First-principles data

Ba1 Mg1 Rb2 Sb2 in P-4m2, no. 115 by r2SCAN meta-GGA → crystal density 3.748 g/cc, average nearest-neighbor distance 3.427 Å, cell length a 5.414 Å, c-axis lattice parameter 8.706 Å, average distance from the Ba site to its 4 nearest neighbors 3.269 Å